Crystal & Symmetry & System & Method & Result \\
\hline
Ga$_5$P$_2$As$_3$ & I$\bar{4}$m2 & -2.4% isotropic strain within the (001) plane & LDA & volume 20 Å³ per atom \\
MgCdZn$_2$O$_4$ & P3m1 & -1.5% isotropic strain within the (0001) plane & PBEsol & volume 13 Å³ per atom \\
WMoGeSi$_3$ & Amm2 & uniaxial strain ∥ [010]: -2.25% & PBE & longest distance from Ge to its first shell of neighbours 2.683 Å; mean transverse strain 0.342 % \\
InGaAlP$_3$ & Imm2 & - & GW (G0W0@PBE) & calculated smallest direct gap 2.277 eV \\